First-principles data

rhombohedral LaRuGe₂ in R3̄m by HSE06 -> formation energy -0.7 eV per atom
monoclinic Pb₂TeBrCl in C2/m by LDA (remark: doubtful: it includes the strain energy of another functional's geometry) -> formation energy -0.8 eV per atom
orthorhombic Zr₂AuGa in Pmmm by HSE06 -> formation energy -0.5 eV per atom
tetragonal ordered Ba₀.₅Ca₂.₅GaO in I4/mmm by r2SCAN -> formation energy -1.4 eV per atom
rhombohedral Ti₂SbS in R3m by OFR2 -> formation energy -1.0 eV per atom
orthorhombic N₃Cl in Cmc2₁ by vdW-DF3-opt2 -> formation energy 0.6 eV per atom
orthorhombic ordered Ga₀.₅Al₀.₅BN₂ in Amm2 by optB86b-vdW -> formation energy -0.9 eV per atom
rhombohedral SnHfO₃ in R3m, input structure in space group R3c by MS0 -> formation energy -2.7 eV per atom
Mg4Au4Al3Ga in P-43m by r2SCAN -> formation energy -0.5 eV per atom
hexagonal YLaNi₄Ga₂ in P6̄m2 by SevenNet-l3i5 (machine-learned potential) -> formation energy -0.5 eV per atom
rhombohedral Sc₂S₂Se in R3̄m by r2SCAN+rVV10+SOC -> formation energy -2.1 eV per atom
orthorhombic Ga₄NP₂Bi in Pmm2 by r2SCAN -> formation energy -0.1 eV per atom
HfNb3Ga2N2 in P3m1 by r2SCAN -> formation energy -0.9 eV per atom
monoclinic Hg₃NI₃ in Pm by SOGGA -> formation energy 0.0 eV per atom
tetragonal ordered Ba₂As₀.₅P₀.₅ in P4/mmm by LDA -> formation energy -0.9 eV per atom
cubic Ra₂ZrSnO₆ in Fm3̄m by LDA -> formation energy -3.1 eV per atom
hexagonal ZrZn₂ in P6̄2m by r2SCAN+SOC -> formation energy -0.3 eV per atom [observed: ZrZn2 (Fd-3m): formation enthalpy = -148 kJ/mol (298 K)]
tetragonal Ta₂WV in P4/mmm by r2SCAN -> formation energy 0.0 eV per atom
tetragonal NiAgIn₄ in P4/mmm by PBEsol -> formation energy -0.1 eV per atom
orthorhombic LaLuSe₃ in Pnma by optB88-vdW (remark: doubtful: it includes the strain energy of another functional's geometry) -> formation energy -2.0 eV per atom
orthorhombic TiTaMo₂ in Pmmm by LDA -> formation energy -0.1 eV per atom
triclinic NbTe₂Br₂ in P1̄ by SevenNet-l3i5+D3(BJ) (machine-learned potential) (remark: doubtful: it relaxed to a cell whose proportions differ from the given one's by over 8%) -> formation energy -0.7 eV per atom
Ti2N2O in I4/mmm by HSE06 -> formation energy -2.1 eV per atom
orthorhombic WSi₃C₄ in Amm2 by r2SCAN -> formation energy 0.1 eV per atom